DFT results

DD-r²SCAN gives the point defect Va_O in α-quartz germanium dioxide (total magnetic moment 1 μB for q = +1 and 0 μB for q = 0, metastable configuration at q = +1) (remark: one charge is never the lowest (negative U); such barriers missed their lab check, and real ones can be far lower) a classical electron capture barrier at charge +1 from the configuration coordinate diagram of 1.52 eV, a Marcus barrier for electron capture in charge state +1 of 1.95 eV, a classical barrier for hole capture at charge state 0 (configuration-coordinate diagram) of 0.31 eV and an activation barrier for capture of a hole at charge 0, Marcus model of 0.05 eV.